LaMg₂H₇ in P4₁2₁2, No. 92 | r2SCANh | H₂ release energy 0.81 eV per molecule | weight fraction released as H₂ in the first step 2.07 %
BeH(BH₄) in C222₁, No. 20 | r2SCAN (remark: the crystal is unstable) | H₂ release energy -0.14 eV per molecule
Sr5CaRu3H18 in P3m1 | r2SCAN | H₂ release energy 2.08 eV per molecule | weight fraction released as H₂ in the first step 1.89 %
LiAlH₄ in P2₁/c, No. 14 | r2SCANh | H₂ release energy 0.25 eV per molecule | weight fraction released as H₂ in the first step 5.31 %